Compound; System; Method; Remark; Net Pt growth per cycle (100 °C) [atoms/nm²]; Net Si growth per cycle (100 °C) [atoms/nm²]; Net Pt growth per cycle (200 °C) [atoms/nm²]; Net Si growth per cycle (200 °C) [atoms/nm²]
thermal ALD of PtSi on Si-terminated PtSi(011) (axes b < a < c) from Pt(CH3)2(CO)2, then SiHCl3, then H2; doses: 10 Pa for 2 s then 100 Pa for 10 s then 100 Pa for 10 s, with 5 s purges; a mean-field microkinetic model on RPBE//rev-vdW-DF2 (worse than guessing on published processes); "this model missed its lab check; growth from the precursor alone may be false; the model has no sink for the precursor's carbon, so any that stays limits growth; saturation is unsure, as dense layers rebuild the surface; no growth of PtSi, with solid C favoured; that may be false, as this functional puts deposition too far uphill"; 0.00; 0.00; 0.00; 0.00